{"compound": "interstitial H near the SiO₂ interfaces with the +c and −c polar faces of 4H-SiC (interface model 3)", "system": "2.0 Å deep in amorphous SiO₂, counted from interface 2 (C face (000-1) of 4H-SiC), coordinated by 1 C at charge +1, by 1 C at charge -1", "method": "r2SCAN", "remark": "one site in one model; shallow levels aren't counted; includes a wider rearrangement of the stack; its depth differs with its charge", "favoured charge state with the Fermi energy at the 4H-SiC VBM [e]": 1, "thermodynamically stable charge state with the Fermi level at the 4H-SiC CBM [e]": -1}